Calculated properties

YPS (Y2Si2O7) (space group P21/m) | r²SCAN | average Bader volume of Y 12.4 Å3 | average Bader volume of Si 2.9 Å3 | average Bader volume of O 15.8 Å3
Sc3ZrAl8 (space group P3m1) | r²SCAN | average Bader volume of Sc 12.6 Å3 | average Bader volume of Zr 18.2 Å3 | average Bader volume of Al 19.8 Å3
BaMgZnS3 (space group Cmcm) | r²SCAN | average Bader volume of Ba 26.0 Å3 | average Bader volume of Mg 5.9 Å3 | average Bader volume of Zn 12.0 Å3 | average Bader volume of S 29.9 Å3
Li3B5O8(OH)2 (space group P41212) | r²SCAN | average Bader volume of Li 3.2 Å3 | average Bader volume of H 2.0 Å3 | average Bader volume of B 1.4 Å3 | average Bader volume of O 14.9 Å3
Sr2YPd4Sb3 (space group P-4m2) | r²SCAN | average Bader volume of Sr 19.8 Å3 | average Bader volume of Y 17.1 Å3 | average Bader volume of Pd 24.5 Å3 | average Bader volume of Sb 28.2 Å3
CsSrCuBr4 (space group P21/m) | r2SCAN+rVV10 | average Bader volume of Cs 38.8 Å3 | average Bader volume of Sr 19.6 Å3 | average Bader volume of Cu 14.8 Å3 | average Bader volume of Br 37.8 Å3
CsLiCeO3 (space group Cmcm) | r²SCAN | average Bader volume of Cs 34.2 Å3 | average Bader volume of Li 2.9 Å3 | average Bader volume of Ce 16.5 Å3 | average Bader volume of O 17.2 Å3
Ca2Rh3PdSn4 (space group P-4m2) | r²SCAN | average Bader volume of Ca 14.8 Å3 | average Bader volume of Rh 24.5 Å3 | average Bader volume of Pd 22.4 Å3 | average Bader volume of Sn 22.6 Å3
Eu(HF)(BF4)2F (space group P21/m) | r²SCAN | average Bader volume of Eu 14.0 Å3 | average Bader volume of B 1.0 Å3 | average Bader volume of H 0.9 Å3 | average Bader volume of F 14.5 Å3
NiAl2 (space group I4/mmm) | r²SCAN | average Bader volume of Ni 27.2 Å3 | average Bader volume of Al 8.7 Å3
NaAg2OsCl8 (space group P2/m) | r2SCAN+rVV10 | average Bader volume of Na 9.0 Å3 | average Bader volume of Ag 19.0 Å3 | average Bader volume of Os 13.3 Å3 | average Bader volume of Cl 27.6 Å3
LaI4 (space group P-1) | r2SCAN+rVV10 | average Bader volume of La 22.6 Å3 | average Bader volume of I 47.0 Å3
Ba2PuTiO6 (space group Fm-3m) | r2SCAN+U | average Bader volume of Ba 22.6 Å3 | average Bader volume of Pu 15.2 Å3 | average Bader volume of Ti 6.8 Å3 | average Bader volume of O 13.5 Å3
Na2NbPN4 (space group I-4) | r²SCAN | average Bader volume of Na 9.2 Å3 | average Bader volume of Nb 12.1 Å3 | average Bader volume of P 3.7 Å3 | average Bader volume of N 18.5 Å3
Cu2Au6Ga (space group P42/mnm) | r²SCAN | average Bader volume of Cu 11.2 Å3 | average Bader volume of Au 18.3 Å3 | average Bader volume of Ga 11.2 Å3
defect chalcopyrite HgAl2S4 | r²SCAN | average Bader volume of Hg 24.0 Å3 | average Bader volume of Al 5.2 Å3 | average Bader volume of S 31.2 Å3
KNaNdNbO5 (space group P4/nmm) | r²SCAN | average Bader volume of K 20.1 Å3 | average Bader volume of Na 8.1 Å3 | average Bader volume of Nd 16.1 Å3 | average Bader volume of Nb 10.3 Å3 | average Bader volume of O 16.2 Å3
WNi2Ir2 (space group C2/m) | r²SCAN | average Bader volume of W 12.7 Å3 | average Bader volume of Ni 10.4 Å3 | average Bader volume of Ir 16.0 Å3
Ca4ZnCoSi4O14 (space group P-4) | r2SCAN+U | average Bader volume of Ca 12.5 Å3 | average Bader volume of Zn 10.0 Å3 | average Bader volume of Co 10.7 Å3 | average Bader volume of Si 2.9 Å3 | average Bader volume of O 16.0 Å3
MoFeAs2 (space group Pmc21) | r²SCAN | average Bader volume of Mo 14.5 Å3 | average Bader volume of Fe 11.2 Å3 | average Bader volume of As 17.9 Å3
thallium bismuth diselenide (TlBiSe2) (space group R-3m) | r2SCAN+rVV10 | average Bader volume of Tl 30.3 Å3 | average Bader volume of Bi 24.1 Å3 | average Bader volume of Se 31.8 Å3
C11H12N4O8Zn2 (space group P-1) | r2SCAN+rVV10 | average Bader volume of Zn 10.0 Å3 | average Bader volume of C 7.6 Å3 | average Bader volume of O 15.5 Å3 | average Bader volume of N 12.6 Å3 | average Bader volume of H 4.8 Å3
Pt4Sb3As (space group P-6m2) | r²SCAN | average Bader volume of Pt 20.6 Å3 | average Bader volume of Sb 20.1 Å3 | average Bader volume of As 18.6 Å3
Li3PaTe4 (space group P2/c) | r2SCAN+rVV10 | average Bader volume of Li 4.2 Å3 | average Bader volume of Pa 21.9 Å3 | average Bader volume of Te 46.0 Å3
CaCu2ZnGa (space group Imm2) | r²SCAN | average Bader volume of Ca 14.0 Å3 | average Bader volume of Cu 17.9 Å3 | average Bader volume of Zn 17.4 Å3 | average Bader volume of Ga 20.3 Å3
SrPt2CuAl (space group I-4m2) | r²SCAN | average Bader volume of Sr 17.4 Å3 | average Bader volume of Pt 28.5 Å3 | average Bader volume of Cu 13.9 Å3 | average Bader volume of Al 7.6 Å3
magnesium monosulfide (MgS) (space group P63mc) | r²SCAN | average Bader volume of Mg 6.3 Å3 | average Bader volume of S 39.0 Å3
C11H7ClO3 (space group P-1) | r2SCAN+rVV10 | average Bader volume of C 9.0 Å3 | average Bader volume of H 5.9 Å3 | average Bader volume of O 16.9 Å3 | average Bader volume of Cl 27.8 Å3
C8H13Br2NO4 (space group P21) | r2SCAN+rVV10 | average Bader volume of C 7.5 Å3 | average Bader volume of H 6.2 Å3 | average Bader volume of O 14.9 Å3 | average Bader volume of N 6.6 Å3 | average Bader volume of Br 35.2 Å3
SrCaAsI (space group R3m) | r2SCAN+rVV10 | average Bader volume of Sr 20.6 Å3 | average Bader volume of Ca 15.3 Å3 | average Bader volume of As 44.7 Å3 | average Bader volume of I 50.9 Å3
Sc2TaAg (space group P4/mmm) | r²SCAN | average Bader volume of Sc 12.2 Å3 | average Bader volume of Ta 29.8 Å3 | average Bader volume of Ag 25.8 Å3
Zr4SbAs2P (space group P-6m2) | r²SCAN | average Bader volume of Zr 14.7 Å3 | average Bader volume of Sb 31.7 Å3 | average Bader volume of As 25.8 Å3 | average Bader volume of P 25.9 Å3